First-principles data

cleavage of the Si–O bond by aqueous HF2⁻ in the Si(OH)2F-OSiH3 cluster model of SiO2, associative attack at 1 molar etchant, with 2 more water molecules included explicitly by ωB97M-V/C-PCM//B3LYP-D4 (remark: this method missed its lab check; no saddle was found, so a constrained structure stands in for it) => TS3 free energy vs. free reactants (Si-O bond rupture, 25 °C) 29.3 kJ mol⁻¹